* Pt5Al (space group P4/mmm), (110) surface, 9.8 Å film: r²SCAN+rVV10+SOC (remark: doubtful: it includes the strain energy of another functional's geometry) surface energy per unit area 2.31 J m-2
* YScN₂ (space group P2/m, no. 10), point defect O_N (site 2 of 4), substituted fraction x = 1/12: r²SCAN theoretical maximum bandgap in the neighbourhood of the Fermi energy 0.543 eV, theoretical occupied-unoccupied gap 0.000 eV
* GaAlSb₂ (space group I-42d, no. 122), (110) surface plane, 17.4 Å thick film: r²SCAN+D4 (remark: doubtful: it includes the strain energy of another functional's geometry) surface energy per unit area 0.72 J m-2
* TaSn₂ (space group I4/mcm, no. 140), point defect v_Ta[0], Sn-rich limit, 24-atom supercell: PET-MAD-S 1.6 (machine-learned potential) formation enthalpy 1.46 eV